Computed values

Ti$_{3}$InO [#63], neutral V$_{\mathrm{In}}$, 30-atom cell | GGA-PBEsol | density of electronic states g(E) within roughly 0.4 eV on either side of the Fermi level 0.718 states/eV per atom
VCo2NiSi5 [P3m1], (11-20) surface, 3.8 Å film | vdW-DF-C09 | WF 4.59 eV